Calculated properties

crystal; symmetry; case; method; remark; result
ZrRu2Si (zirconium ruthenium silicide); Fm-3m, cubic; [001] axis strained uniaxially by -3%; LC-ωPBE; -; calculated min. direct gap 4.798 eV
KNaCa2Cl2Br4; Amm2, orthorhombic; -; evGW@r2SCAN; -; calculated band gap Eg 7.9 eV
TiOs2Ge; Fm-3m; -; DFT-HSE06; -; frequency of the lowest Γ-point optical mode (negative values denote imaginary frequencies) 196.4 cm⁻¹
CsVTe2 (cesium vanadium telluride); C2/c, monoclinic; -; optPBE-vdW; -; "DOS near EF (about ±0.4 eV) 0.624 states/eV per atom; spin polarisation of the electronic states near the Fermi level 80.99 %; maximum spin magnetic moment on a single atom 1.982 μB"
Zr2SSe2Te; Cm; -; rVV10; -; "DOS near EF (about ±0.2 eV) 0.105 states/eV per atom; polycrystalline shear modulus in the Voigt-Reuss-Hill approximation 20.13 GPa; aggregate Young's modulus Y (VRH) 49.76 GPa; Poisson's ratio (Voigt–Reuss–Hill average) 0.236"
In4NP3; R3m, rhombohedral; -; r2SCAN-L; -; cell volume per atom 23 A^3/atom
PbGeSTe; Cm, monoclinic; -; SevenNet-0 (machine-learned potential); doubtful: it relaxed to a cell whose proportions differ from the given one's by over 8%; "polycrystalline shear modulus in the Voigt-Reuss-Hill approximation 11.41 GPa; aggregate Young's modulus Y (VRH) 30.16 GPa; Poisson's ratio (Voigt–Reuss–Hill average) 0.322; longitudinal acoustic velocity (polycrystalline average) 2.666 km/s; shear sound speed (polycrystalline) 1.367 km/s; Debye temperature (elastic) 146.9 K"
Mn3PtC (manganese platinum carbide); P-4m2, tetragonal; -; DFT-r2SCAN; -; "DOS near EF (about ±0.4 eV) 0.413 states/eV per atom; polycrystalline shear modulus in the Voigt-Reuss-Hill approximation 90.72 GPa; aggregate Young's modulus Y (VRH) 225.1 GPa; single-crystal elastic constant C11 286.8 GPa; single-crystal elastic constant C12 59.58 GPa; single-crystal elastic constant C13 73.48 GPa"
BaCaF2 (barium calcium fluoride); R-3m, rhombohedral; [11-20] axis strained uniaxially by +0.8%; DFT-PBEsol; without LO-TO splitting; highest phonon wavenumber at q = 0 (without LO–TO splitting) 310 cm⁻¹
In-Sc-Hf compound InSc2Hf; P4/mmm, tetragonal; -; DFT-PBEsol; -; electron-phonon resistivity at 300 K 39 micro-ohm cm
In4Al4NAs7; R3m, rhombohedral; at 1 GPa; DFT-r2SCAN; -; "a-axis lattice constant 4.052 Å; cell length c 79.35 Å; ρ_calc 4.881 g/cc; mean nearest-neighbor separation 2.399 Å; shortest As–neighbor distance in the first coordination shell 2.425 Å; first-shell As bond distance (max.) 2.634 Å"
RbGeSbBr6; P312, trigonal; [0001] axis strained uniaxially by +2%; optB88-vdW; doubtful: it relaxed to a cell whose proportions differ from the given one's by over 8%; "elastic strain energy 0.407 meV atom⁻¹; uniaxial tensile stress (negative in compression) 0.170 GPa"
W-Ru-Zn compound WRu2Zn; Fm-3m, cubic; -; DFT-r2SCAN; -; DOS near EF (about ±0.2 eV) 0.119 states/eV per atom
HgZn4Se3Te2; R3m; -; Stillinger-Weber (force field); -; "single-crystal elastic constant C44 20.57 GPa; Poisson's ratio (Voigt–Reuss–Hill average) 0.333; longitudinal acoustic velocity (polycrystalline average) 4.063 km/s; shear sound speed (polycrystalline) 2.032 km/s; Debye temperature (elastic) 229.8 K"
YCoSn2; Cmcm; -; DFT-PBEsol; -; bulk modulus K 98 GPa
Mg3Al2O6 (magnesium aluminum oxide); R3m, rhombohedral; -; PET-MAD-S 1.6 (machine-learned potential); -; bulk modulus K 162 GPa
Cu-Sn compound CuSn2; Fm-3m, cubic; lattice fixed to that of PdSn2; DFT-PBEsol; -; "total EPC strength λ 0.503; average distance an electron travels between collisions at room temperature 10.93 nm"
Ag2SnSe2Te; Cmc21; -; DFT-PBEsol; -; "polycrystalline shear modulus in the Voigt-Reuss-Hill approximation 12.64 GPa; aggregate Young's modulus Y (VRH) 34.90 GPa; Poisson's ratio (Voigt–Reuss–Hill average) 0.381; longitudinal acoustic velocity (polycrystalline average) 3.312 km/s; shear sound speed (polycrystalline) 1.454 km/s; Debye temperature (elastic) 159.6 K"
TiV3O6 (titanium vanadium oxide); R3, rhombohedral; -; DFT-r2SCAN; -; "largest normal-mode wavenumber at the simulation cell's Brillouin-zone center 577.0 cm⁻¹; maximum spin magnetic moment on a single atom 1.887 μB; mixing energy relative to V2O3 and Ti2O3 in the R-3c structure -35.00 meV atom⁻¹"
Zr3Ti3Ge2As; P-62m, hexagonal; -; r2SCAN-L; -; calculated band gap Eg 0.0 eV
TaCo2P2 (tantalum cobalt phosphide); P-3m1, trigonal; -; DFT-PBEsol; -; "frequency of the lowest Γ-point optical mode (negative values denote imaginary frequencies) 148.2 cm⁻¹; ρab (phonon-limited, 300 K) 23.08 micro-ohm cm; c-axis ρe-ph at room temperature 16.42 micro-ohm cm; total EPC strength λ 0.325; average distance an electron travels between collisions at room temperature 6.662 nm"
Sr2CaO3 (strontium calcium oxide); P-3m1, trigonal; -; DFT-PBEsol; -; "direction-averaged hole mass mh (harmonic mean) 0.807 mₑ; polycrystalline shear modulus in the Voigt-Reuss-Hill approximation 63.85 GPa; aggregate Young's modulus Y (VRH) 157.8 GPa; single-crystal elastic constant C11 179.8 GPa; single-crystal elastic constant C12 57.68 GPa"
Ag2HgGeS4; I-4; -; DFT-HSE06; doubtful; direction-averaged hole mass mh (harmonic mean) 0.393 mₑ
In3Ga2P3As2; Imm2, orthorhombic; -; MACE-MPA-0+D3(BJ) (machine-learned potential); -; frequency of the lowest Γ-point optical mode (negative values denote imaginary frequencies) 52.03 cm⁻¹